the sodium barium niobium oxide Na$_{2}$BaNb$_{2}$O$_{7}$ in #139 was studied in PBEsol, where its ΔE$_{f}$ equals -2.68 eV atom⁻¹.
Within PBEsol, scheelite-type SrMoO4 in I41/a is found to have a calculated smallest valence-to-conduction band gap at the same k-point of 3.727 eV.
Within r2SCAN, Si$_{2}$C$_{3}$ in #12 (+2% uniaxial strain along [100]) is found to have a unit-cell parameter a of 16.00 angstrom, a unit-cell parameter b of 3.014 angstrom, a c of 4.361 angstrom, a density of 3.031 g/cm3, a mean distance to the closest neighbouring atom of 1.728 angstrom and a d$_{min}$(C–first shell) of 1.603 angstrom.
Within HSE06, Gd2Pd6In in P-3m1 (+1.5% uniaxial strain along [0001], other dimensions held) is found to have a calculated band gap of 0.00 eV.